First-principles data

Formula  Space group  Case  Method  Remark  ²⁹Si isotropic hyperfine coupling constant [MHz]  Anisotropic part b of the silicon-29 hyperfine interaction (where A∥ = a + 2b) [MHz]
4H-carborundum  -  osmium at the silicon position, 4H polytype, charge -1, spin 1/2, on the hexagonal site of Si, about Cs symmetry, nucleus: Si with 4 C at 1.87 to 1.90 Å, 3.09 Å from the atom with the most spin  PBEsol on HSE06 geometries  the isotropic part lacks core polarization  -20.5  -1.24
diamond cubic Si  Fd-3m  Au on Si's site next to interstitial Mn, charge 0, spin 2, about Cs symmetry, nucleus: Si with 4 Si at 2.32 to 2.43 Å and 1 Mn at 2.50 Å, 2.5 Å from the atom with the most spin  DD-PBE0 on HSE06 geometries  sensitive to the k-mesh; the isotropic part lacks core polarization  4.35  1.44